Within transition-state theory on r²SCAN+rVV10, the reaction N-H* + SiMe2(nBu)(NMe2) → N-SiMe2(nBu)* + HNMe2 (SiMe2(nBu)(NMe2) = butyl(dimethylamino)dimethylsilane) on a-Si3N4 with an areal density of 4.3 per nm² for NH2 and 4.3 per nm² for NH (2.33 nm² surface unit cell, gas-phase pressure of 10 Pa) (remark: this method missed its lab check on sticking probabilities; its edge-sharing tetrahedra may be unusually reactive; one patch of a glass that a learned potential made; the slab has a lower form) is found to have a log10 of the net rate per site in s⁻¹, ignoring competing reactions (150 °C) of -11.2, a log10 of the net rate per site in s⁻¹, ignoring competing reactions (250 °C) of -9.8, a log10 of the net rate per site in s⁻¹, ignoring competing reactions (350 °C) of -8.8 and a log10 of the net rate per site in s⁻¹, ignoring competing reactions (450 °C) of -8.1.

Within transition-state theory on rev-vdW-DF2//r²SCAN+rVV10, the reaction [C5H14NSi]* + Ta(NtBu)(NMe2)3 → NMe2* + [C5H14NSi]Ta(NtBu)(NMe2)2* (Ta(NtBu)(NMe2)3 = (tert-butylimido)tris(dimethylamido)tantalum) at a full inhibitor layer of (dimethylamino)trimethylsilane (bound by SiMe3(NMe2) → SiC5H14N* + ½ H2; 1.9 per nm²) on bare Ru(0001) surface (1.57 nm² surface unit cell, gas-phase pressure of 10 Pa) (remark: not checked against measurements; from a constrained structure, not a true saddle; the final products' energy is unknown; with estimated vibrations) is found to have a log10 of the net rate per site in s⁻¹, ignoring competing reactions (150 °C) of -37.7, a log10 of the net rate per site in s⁻¹, ignoring competing reactions (250 °C) of -31.8 and a log10 of the net rate per site in s⁻¹, ignoring competing reactions (350 °C) of -27.7.

Within transition-state theory on optB88-vdW//r²SCAN+rVV10, the reaction [C5H7O2]* + Mo(PhEt)2 → [C5H7O2]Mo(PhEt)* + PhEt (Mo(PhEt)2 = bis(ethylbenzene)molybdenum) at a full inhibitor layer of acetylacetone (enol) (bound by Hacac + OH* → C5H7O2* + H2O; 3.6 per nm²), less one molecule per cell, on a-Al2O3 with an OH site density of 7.2 sites/nm² (1.11 nm² surface unit cell, gas-phase pressure of 10 Pa) (remark: not checked against measurements; a lower path may exist; crowded by its periodic images; from a constrained structure, not a true saddle; one patch of a glass that a learned potential made; the slab has a lower form; with estimated vibrations) is found to have a log10 of the net rate per site in s⁻¹, ignoring competing reactions (150 °C) of -24.9, a log10 of the net rate per site in s⁻¹, ignoring competing reactions (250 °C) of -20.6 and a log10 of the net rate per site in s⁻¹, ignoring competing reactions (350 °C) of -17.6.

The reaction O-[C3H9Si]* + MoCl5 → O-MoCl4* + [C3H9Si]Cl at a full inhibitor layer of (dimethylamino)trimethylsilane (bound by SiMe3(NMe2) + H* → SiC3H9* + C2H7N; 2.5 per nm²), less one molecule per cell, on amorphous HfO2 with 6.7 OH per nm² (1.19 nm² cell, gas at 10 Pa) was studied in transition-state theory on optB88-vdW//r²SCAN+rVV10 (remark: not checked against measurements; one patch of a glass that a learned potential made; other bonds change too; with estimated vibrations), where its log10 of the net rate per site in s⁻¹, ignoring competing reactions (250 °C) equals -8.9, its log10 of the net rate per site in s⁻¹, ignoring competing reactions (400 °C) equals -4.2 and its log10 of the net rate per site in s⁻¹, ignoring competing reactions (550 °C) equals -3.4.

The reaction O-[C3H9Si]* + AlCl3 → O-AlCl2* + [C3H9Si]Cl at a full inhibitor layer of (dimethylamino)trimethylsilane (bound by SiMe3(NMe2) + H* → SiC3H9* + C2H7N; 2.8 per nm²), less one molecule per cell, on a-SiO2 with an OH site density of 4.1 sites/nm² (1.45 nm² surface unit cell, gas-phase pressure of 10 Pa) was studied in transition-state theory on r²SCAN+rVV10 (remark: not checked against measurements; one patch of a glass that a learned potential made; the slab has a lower form; with estimated vibrations), where its log10 of the net rate per site in s⁻¹, ignoring competing reactions (150 °C) equals -5.9, its log10 of the net rate per site in s⁻¹, ignoring competing reactions (250 °C) equals -2.4 and its log10 of the net rate per site in s⁻¹, ignoring competing reactions (350 °C) equals -1.4.

Within transition-state theory on optB88-vdW//r²SCAN+rVV10, the reaction Hf(NMe2)4 → Hf(NMe2)3* + NMe2* (Hf(NMe2)4 = tetrakis(dimethylamido)hafnium) at a full inhibitor layer of methanethiol (bound by MeSH → CH3S* + ½ H2; 8.1 per nm²), less one molecule per cell, on bare W(110) surface (1.48 nm² surface unit cell, gas-phase pressure of 10 Pa) (remark: not checked against measurements; a higher saddle may lie on the way; an unconfirmed saddle; the inhibitors move aside, over an unknown barrier; the product can fall back, so it assumes a further step that takes 1 s; the reference layer relaxed to a lower form; with estimated vibrations) is found to have a log10 of the net rate per site in s⁻¹, ignoring competing reactions (150 °C) of -45.2, a log10 of the net rate per site in s⁻¹, ignoring competing reactions (250 °C) of -40.4 and a log10 of the net rate per site in s⁻¹, ignoring competing reactions (350 °C) of -37.0.